Computed values

r2SCAN+rVV10 with HSE06 band edges predicts that BiI3 on GeSe has a conduction band offset E_c(BiI3) − E_c(GeSe) of -1.44 eV. r2SCAN+rVV10 with HSE06 band edges gives a bilayer with PbO on top of PtTe2 a conduction band offset E_c(PbO) − E_c(PtTe2) of 1.84 eV. r2SCAN+rVV10 with HSE06 band edges predicts that a bilayer with CH on top of BiClTe has a conduction band offset E_c(CH) − E_c(BiClTe) of 3.34 eV. r2SCAN+rVV10 with HSE06 band edges gives a bilayer with WSe2 on top of MoSeTe a conduction band offset E_c(WSe2) − E_c(MoSeTe) of -0.0836 eV. r2SCAN+rVV10 with HSE06 band edges predicts that HfSe3 on InSe has a conduction band offset E_c(HfSe3) − E_c(InSe) of -0.553 eV. r2SCAN+rVV10 with HSE06 band edges gives a bilayer with MgCl2 on top of Bi2Te3 a conduction band offset E_c(MgCl2) − E_c(Bi2Te3) of 3.24 eV. r2SCAN+rVV10 with HSE06 band edges gives a bilayer with HfNBr on top of Mo0.5W0.5Se2 a conduction band offset E_c(HfNBr) − E_c(Mo0.5W0.5Se2) of -0.356 eV. r2SCAN+rVV10 with HSE06 band edges gives a bilayer with WTeSe on top of SnSe a conduction band offset E_c(WTeSe) − E_c(SnSe) of -0.687 eV. r2SCAN+rVV10 with HSE06 band edges predicts that a bilayer with SnSe2 on top of PtTe2 (remark: unreliable, as it has next to no gap) has a conduction band offset E_c(SnSe2) − E_c(PtTe2) of -0.758 eV. r2SCAN+rVV10 with HSE06 band edges gives MoSe2 on SnS2 a conduction band offset E_c(MoSe2) − E_c(SnS2) of 1.06 eV. r2SCAN+rVV10 with HSE06 band edges predicts that a bilayer with InSe on top of PbI2 has a conduction band offset E_c(InSe) − E_c(PbI2) of 0.183 eV. r2SCAN+rVV10 with HSE06 band edges gives a bilayer with MgI2 on top of WSeS a conduction band offset E_c(MgI2) − E_c(WSeS) of 1.48 eV. r2SCAN+rVV10 with HSE06 band edges predicts that a bilayer with Mo0.25W0.75Se2 on top of ZrNI has a conduction band offset E_c(Mo0.25W0.75Se2) − E_c(ZrNI) of 0.631 eV. r2SCAN+rVV10 with HSE06 band edges gives a bilayer with ScOBr on top of Mo0.25W0.75Se2 a conduction band offset E_c(ScOBr) − E_c(Mo0.25W0.75Se2) of 0.278 eV. r2SCAN+rVV10 with HSE06 band edges predicts that a bilayer with ZrSe2 on top of MoSeTe (remark: unreliable, as it has next to no gap) has a conduction band offset E_c(ZrSe2) − E_c(MoSeTe) of -1.31 eV. r2SCAN+rVV10 with HSE06 band edges gives a bilayer with SrFI on top of GaTe a conduction band offset E_c(SrFI) − E_c(GaTe) of 1.72 eV. r2SCAN+rVV10 with HSE06 band edges predicts that MgCl2 on WTeSe has a conduction band offset E_c(MgCl2) − E_c(WTeSe) of 2.11 eV. r2SCAN+rVV10 with HSE06 band edges predicts that GeBi2Te4 on GaS has a conduction band offset E_c(GeBi2Te4) − E_c(GaS) of -1.19 eV. r2SCAN+rVV10 with HSE06 band edges gives a bilayer with Mo0.5W0.5Se2 on top of PtSe2 a conduction band offset E_c(Mo0.5W0.5Se2) − E_c(PtSe2) of 0.399 eV. r2SCAN+rVV10 with HSE06 band edges predicts that LaOI on PbFI has a conduction band offset E_c(LaOI) − E_c(PbFI) of 1.71 eV. r2SCAN+rVV10 with HSE06 band edges predicts that a bilayer with ZrS2 on top of MoTeSe has a conduction band offset E_c(ZrS2) − E_c(MoTeSe) of -0.745 eV. r2SCAN+rVV10 with HSE06 band edges predicts that a bilayer with PdSe2 on top of MoO3 (remark: unreliable, as it has next to no gap) has a conduction band offset E_c(PdSe2) − E_c(MoO3) of 1.44 eV. r2SCAN+rVV10 with HSE06 band edges predicts that a bilayer with BN on top of CdI2 has a conduction band offset E_c(BN) − E_c(CdI2) of 2.49 eV. r2SCAN+rVV10 with HSE06 band edges gives a bilayer with GeSe on top of MoSi2N4 a conduction band offset E_c(GeSe) − E_c(MoSi2N4) of 0.467 eV. r2SCAN+rVV10 with HSE06 band edges gives MoSTe on PtSeTe a conduction band offset E_c(MoSTe) − E_c(PtSeTe) of 0.353 eV. r2SCAN+rVV10 with HSE06 band edges gives a bilayer with BN on top of ZrSSe a conduction band offset E_c(BN) − E_c(ZrSSe) of 3.90 eV. r2SCAN+rVV10 with HSE06 band edges predicts that a bilayer with MoSeS on top of ZrSeS has a conduction band offset E_c(MoSeS) − E_c(ZrSeS) of 0.501 eV. r2SCAN+rVV10 with HSE06 band edges gives ZrNCl on BiI3 a conduction band offset E_c(ZrNCl) − E_c(BiI3) of 0.115 eV.